Simulation summary

r²SCAN+rVV10 predicts that the removal of one surface atom as H2O(g) on HF-covered tetragonal SrTiO₃(001), SrO-terminated, at 14.9 HF per nm², starting from the bare surface (1.21 nm² slab cell) (remark: not checked against measurements; a rebuilt layer, which a real surface needn't reach; an upper bound) has a lowest-energy removal cost among the sites examined, any ligands taken off the surface of 1.05 eV.

HSE06//r²SCAN+rVV10 predicts that the removal of one surface atom as SiCl4(g) on rearranged bare β-Si₃N₄(0001) after chlorine adsorption to a coverage of 12.0 nm⁻² (1.50 nm² slab cell) (remark: not checked against measurements; a rebuilt layer, which a real surface needn't reach; an upper bound) has a lowest-energy removal cost among the sites examined, any ligands taken off the surface of 2.82 eV.

rev-vdW-DF2//r²SCAN+rVV10 gives the removal of one surface atom as Zr(g) on bare ZrN(100) following oxygen adsorption, 14.3 × 10¹⁴ cm⁻² O added (0.84 nm² slab cell) (remark: not checked against measurements; a rebuilt layer, which a real surface needn't reach; an upper bound; the slab may be too thin) a lowest-energy removal cost among the sites examined, any ligands taken off the surface of 12.15 eV.

rev-vdW-DF2//r²SCAN+rVV10 predicts that the removal of one surface atom as SiI2(g) on originally adsorbate-free Si(111) in the (2×2) adatom/rest-atom reconstruction, with 1.3 I nm⁻² added by adsorption (1.53 nm² slab cell) (remark: not checked against measurements; a rebuilt layer, which a real surface needn't reach; an upper bound) has a lowest-energy removal cost among the sites examined, any ligands taken off the surface of 5.08 eV.

RPBE//r²SCAN+rVV10 gives the removal of one surface atom as AlF3(g) on HF-treated Al₂O₃(1-102) (alpha phase, bare before treatment, 12.3 molecules adsorbed per nm²) (1.22 nm² slab cell) (remark: not checked against measurements; a rebuilt layer, which a real surface needn't reach; an upper bound) a lowest-energy removal cost among the sites examined, any ligands taken off the surface of 1.28 eV.

HSE06//r²SCAN+rVV10 gives the removal of one surface atom as GeI2(g) on germanium (100) surface, initially bare with p(2×2) buckled dimers, with 9.4 × 10¹⁴ I atoms/cm² adsorbed (1.28 nm² slab cell) (remark: not checked against measurements; a rebuilt layer, which a real surface needn't reach; an upper bound) a lowest-energy removal cost among the sites examined, any ligands taken off the surface of 0.83 eV.

rev-vdW-DF2//r²SCAN+rVV10 gives the removal of one surface atom as H2O(g) on initially bare anatase TiO2(001), after adsorbing 7.0 HF per nm² (1.28 nm² cell) (remark: not checked against measurements; a rebuilt layer, which a real surface needn't reach; an upper bound; the starting surface has a lower form) a lowest-energy removal cost among the sites examined, any ligands taken off the surface of 0.95 eV.

RPBE//r²SCAN+rVV10 predicts that the removal of one surface atom as ZnCl2(g) on initially bare amorphous InGaZnO4, after adsorbing 7.7 HCl per nm² (1.16 nm² cell) (remark: not checked against measurements; a rebuilt layer, which a real surface needn't reach; an upper bound; one patch of a glass that a learned potential made) has a lowest-energy removal cost among the sites examined, any ligands taken off the surface of 0.57 eV.